Formula & Case & Theory & Remark & Result \\
\hline
bare TiN(100) & reaction [C7H6O]* + Ru(tmm)(CO)3 → [C7H6O]Ru(tmm)(CO)2* + CO (Ru(tmm)(CO)3 = tricarbonyl(trimethylenemethane)ruthenium) at a full inhibitor layer of benzaldehyde (bound by benzaldehyde → benzaldehyde*; 2.2 per nm²), 1.78 nm² cell, gas at 10 Pa & transition-state theory on optB88-vdW//r²SCAN+rVV10 & not checked against measurements; a higher saddle may lie on the way; an unconfirmed saddle; its electronic state is in doubt; other bonds change too; with estimated vibrations & log10 of the reverse rate constant in s⁻¹ (250 °C) 8.3 \\
W (110), bare & reaction Hf(NMe2)4 → C8H23HfN4* + H* (by C-H scission; Hf(NMe2)4 = tetrakis(dimethylamido)hafnium) at a full inhibitor layer of pentanenitrile (bound by BuCN → C5H8N* + ½ H2; 2.7 per nm²), cell footprint 1.48 nm², gas pressure set to 10 Pa & transition-state theory on rev-vdW-DF2//r²SCAN+rVV10 & not checked against measurements; a product has no bond to the surface, and might desorb; with estimated vibrations & log10 of the reverse rate constant in s⁻¹ (250 °C) 10.7 \\
bare Cu(111) & reaction Ru(tmm)(CO)3 → Ru(tmm)(CO)2* + CO* (Ru(tmm)(CO)3 = tricarbonyl(trimethylenemethane)ruthenium) at a full inhibitor layer of pivalic acid (bound by tBuCOOH → C5H9O2* + ½ H2; 3.4 per nm²), less one molecule per cell,, 1.48 nm² cell, gas at 10 Pa & transition-state theory on rev-vdW-DF2//r²SCAN+rVV10 & not checked against measurements; an unconfirmed saddle; the inhibitors move aside, over an unknown barrier; with estimated vibrations & log10 of the reverse rate constant in s⁻¹ (250 °C) 5.8; log10 of the forward rate per site in s⁻¹, ignoring the reverse reaction (250 °C) -2.2 \\
Mo (110), bare & reaction Ta(NtBu)(NMe2)3 → C10H26N4Ta* + H* (by C-H scission; Ta(NtBu)(NMe2)3 = (tert-butylimido)tris(dimethylamido)tantalum) at a full inhibitor layer of (dimethylamino)trimethylsilane (bound by SiMe3(NMe2) → SiC5H14N* + ½ H2; 2.0 per nm²), cell footprint 1.54 nm², gas pressure set to 10 Pa & transition-state theory on rev-vdW-DF2//r²SCAN+rVV10 & not checked against measurements; a product has no bond to the surface, and might desorb; with estimated vibrations & log10 of the reverse rate constant in s⁻¹ (250 °C) 7.7 \\
unpassivated a-HfO$_{2}$ slab without adsorbates & reaction Hf(NMe2)4 → Hf(NMe2)3* + NMe2* (Hf(NMe2)4 = tetrakis(dimethylamido)hafnium) at a full inhibitor layer of aniline (bound by aniline → C6H6N* + H*; 1.7 per nm²), less one molecule per cell,, cell footprint 1.19 nm², gas pressure set to 10 Pa & transition-state theory on optB88-vdW//r²SCAN+rVV10 & not checked against measurements; from a constrained structure, not a true saddle; one patch of a glass that a learned potential made; other bonds change too; the constraint may raise the top; the reference layer relaxed to a lower form; with estimated vibrations & log10 of the reverse rate constant in s⁻¹ (250 °C) -5.7 \\
Ru (0001), bare & reaction MeSO3H → O3SMe* + H* (by O-H scission; MeSO3H = methanesulfonic acid), cell footprint 1.01 nm², gas pressure set to 10 Pa & transition-state theory on r²SCAN+rVV10 & this method missed its lab check on sticking probabilities; a lower, reacted state exists & log10 of the reverse rate constant in s⁻¹ (250 °C) -2.9; log10 of the reaction probability per collision (250 °C) 0.0 \\